1. bare W(110), surface W atom (bonded to 10 W, and to N of the adsorbate; 0.1 Å above the adsorbate-free surface's top heavy atom) beside intact adsorbed trimethyl(pyrrolidino)silane, coverage 0.88 per nm²: RPBE ΔSCF on r2SCAN+rVV10 geometries (remark: its lab check passed, but had no case like this) core-level W 4f7/2 binding energy (from the Fermi level, calibrated to one measured line) 31.34 eV, core-level W 4f7/2 binding-energy shift (relative to the substrate's own line) -0.05 eV
2. clean CoSi2(111) with the surface stacking sequence Si/Co/Si, W atom (in Cl5W; bonded to 5 Cl, and to Co and Si of the surface) of reacted WCl6 (split into Cl5W (on Co and Si) and Cl (on Si)), adsorbed at an areal density of 0.91/nm²: r2SCAN ΔSCF on r2SCAN+rVV10 geometries (remark: its lab check passed, but had no case like this; its calibration, in a metal, may not carry over; other products may be lower; less sure for a transition metal in a compound) core-level W 4f7/2 binding energy (from the Fermi level, calibrated to one measured line) 32.44 eV
3. hydroxylated α-Al2O3(0001), with 15.3 bridging OH per nm², W atom (in F4W; bonded to 4 F, and to 3 O of the surface) of the adsorbed product of the step O-H* + O-WF5* → (O)2WF4* + HF (earlier: WF6 binds at O-H and loses F as HF), coverage 0.73 per nm²: PBEsol ΔSCF on r2SCAN+rVV10 geometries (remark: its lab check passed, but had no case like this; its calibration, in a metal, may not carry over; the product may have lower forms; less sure, as electrons probably drifted into a level that the hole pulls down; functionals disagree widely; less sure for a transition metal in a compound) core-level W 4f7/2 binding energy (from the vacuum level of the adsorbate-free surface, calibrated to one measured line) 40.15 eV